Simulation summary

Q: What does DFT-r2SCAN give for Al1 Ba1 Ge1 Zn2 (space group Imm2)?
A: The density of states within about 0.2 eV of the Fermi energy is 0.268 states/eV per atom, the polarization-averaged intraband plasma energy is 3.993 eV and the mean ρ_0 × λ over crystal directions is 22.77 10⁻¹⁶ Ω m².

Q: What does PBEsol+D3(BJ) give for BaSrCa2Cu (space group P4/mmm)?
A: The density of states within about 0.2 eV of the Fermi energy is 0.999 states/eV per atom.

Task: estimate the DFT-PBEsol result for Ag2 Al1 Ba1 Mg1 (space group I-4m2).
Answer: density of states within about 0.2 eV of the Fermi energy 0.567 states/eV per atom, shear modulus (VRH average) 14.63 GPa, isotropic Young's modulus in the Voigt–Reuss–Hill (VRH) scheme 39.92 GPa, elastic constant C11 63.53 GPa, elastic constant C12 41.74 GPa and elastic constant C13 42.73 GPa

Task: estimate the WC result for Au1 Mo1 Zr2 (space group P4/mmm) (strained +0.75% in shear between [100] and [001]).
Answer: density of states within about 0.2 eV of the Fermi energy 0.795 states/eV per atom, mean magnitude of the group velocity on the Fermi surface 3.950 10⁵ m/s, strain energy E_s 0.117 meV per atom and shear stress 0.297 GPa

Q: What does HSE12 give for MgZrTa (space group Cmme)?
A: The density of states within about 0.2 eV of the Fermi energy is 0.723 states/eV per atom.

Task: estimate the r2SCAN-L result for Lu1 Mg1 Zn1 (space group P-62m).
Answer: density of states within about 0.2 eV of the Fermi energy 0.621 states/eV per atom

Q: What does WC give for Al4 Cu1 (space group P-6m2)?
A: The density of states within about 0.2 eV of the Fermi energy is 0.415 states/eV per atom.

Q: What does MGGAC give for ordered Ti3Te0.5Se1.5 (space group Amm2)?
A: The density of states within about 0.2 eV of the Fermi energy is 0.422 states/eV per atom.

Task: estimate the DFT-PBEsol result for LaCuSb (space group P63/mmc).
Answer: density of states within about 0.2 eV of the Fermi energy 0.844 states/eV per atom, shear modulus (VRH average) 47.56 GPa, isotropic Young's modulus in the Voigt–Reuss–Hill (VRH) scheme 119.7 GPa, polarization-averaged intraband plasma energy 3.218 eV, basal-plane Drude plasma energy ħω_p 3.481 eV and intraband plasma energy for polarisation parallel to the c axis 2.615 eV

Q: What does DFT-r2SCAN give for Mo2 N1 Ta1 (space group C2/m) (fixed TaV2N cell)?
A: The density of states within about 0.2 eV of the Fermi energy is 0.472 states/eV per atom and the mean magnitude of the group velocity on the Fermi surface is 5.846 10⁵ m/s.

Q: What does DFT-PBEsol give for MnNi (space group Cmmm) (remark: doubtful)?
A: The density of states within about 0.2 eV of the Fermi energy is 0.760 states/eV per atom, the spin polarisation near the Fermi level is 16.44 % and the largest single-site spin moment (m_max) is 2.913 μB.

Q: What does DFT-r2SCAN give for Al1 Ni3 Y1 Zn1 (space group P2/m) (fixed CaNi3ZnAl cell)?
A: The density of states within about 0.2 eV of the Fermi energy is 0.658 states/eV per atom, the polarization-averaged intraband plasma energy is 4.857 eV and the mean ρ_0 × λ over crystal directions is 10.98 10⁻¹⁶ Ω m².

Q: What does DFT-r2SCAN give for As2 Rh2 Sr1 (space group I4/mmm) (under uniaxial strain of +3.6% in the [001] direction)?
A: The density of states within about 0.2 eV of the Fermi energy is 0.538 states/eV per atom, the strain energy E_s is 4.138 meV per atom and the uniaxial stress σ (positive in tension) is 2.117 GPa.

Task: estimate the GFN1-xTB (tight binding) result for Ag1 Cu2 I4 (space group P-42m) ((001) biaxial strain, ε_∥ = +2.4%, ε_⊥ = 0).
Answer: density of states within about 0.2 eV of the Fermi energy 1.363 states/eV per atom, strain energy E_s 5.977 meV per atom and mean in-plane stress σ_∥ (positive = tensile) 1.055 GPa

Q: What does DFT-PBEsol give for NbPtCu2 (space group P4/mmm)?
A: The density of states within about 0.2 eV of the Fermi energy is 1.226 states/eV per atom, the mean magnitude of the group velocity on the Fermi surface is 2.866 10⁵ m/s, the shear modulus (VRH average) is 24.10 GPa, the isotropic Young's modulus in the Voigt–Reuss–Hill (VRH) scheme is 69.43 GPa, the elastic constant C11 is 249.2 GPa and the elastic constant C12 is 227.1 GPa.

Task: estimate the LAK result for C1 Si7 (space group Amm2).
Answer: density of states within about 0.2 eV of the Fermi energy 0.032 states/eV per atom

Task: estimate the DFT-r2SCAN result for N2 Ta1 Ti1 (space group Cmc2_1) (fixed TaWN2 cell).
Answer: density of states within about 0.2 eV of the Fermi energy 0.641 states/eV per atom

Task: estimate the HSE03 result for Ir2MnAl (space group P4/mmm).
Answer: density of states within about 0.2 eV of the Fermi energy 0.259 states/eV per atom, spin polarisation near the Fermi level 50.64 % and largest single-site spin moment (m_max) 4.211 μB

Task: estimate the r2SCAN+rVV10 result for Cu1 F2 O2 Sr2 (space group I4/mmm).
Answer: density of states within about 0.2 eV of the Fermi energy 0.102 states/eV per atom

Task: estimate the DFT-PBEsol result for ordered NiS0.5Te0.5 (space group P-4m2) (fixed Cu2STe cell).
Answer: density of states within about 0.2 eV of the Fermi energy 1.157 states/eV per atom and mean magnitude of the group velocity on the Fermi surface 3.535 10⁵ m/s

Task: estimate the DFT-HSE06 result for In2 Rh3 Sc2 (space group R-3m).
Answer: density of states within about 0.2 eV of the Fermi energy 0.389 states/eV per atom

Q: What does optB86b-vdW give for Ag1 Cd1 Y2 (space group P4/mmm)?
A: The density of states within about 0.2 eV of the Fermi energy is 1.009 states/eV per atom and the mean magnitude of the group velocity on the Fermi surface is 2.750 10⁵ m/s.

Q: What does r2SCAN+SOC give for Pt2 Sr1 Zr1 (space group P4/mmm)?
A: The density of states within about 0.2 eV of the Fermi energy is 0.534 states/eV per atom and the mean magnitude of the group velocity on the Fermi surface is 4.902 10⁵ m/s.

Q: What does DFT-PBEsol give for Ag1 Ca1 Zn2 (space group R3m)?
A: The density of states within about 0.2 eV of the Fermi energy is 0.463 states/eV per atom, the mean magnitude of the group velocity on the Fermi surface is 7.455 10⁵ m/s, the shear modulus (VRH average) is 23.01 GPa, the isotropic Young's modulus in the Voigt–Reuss–Hill (VRH) scheme is 59.05 GPa, the elastic constant C11 is 112.2 GPa and the elastic constant C12 is 41.11 GPa.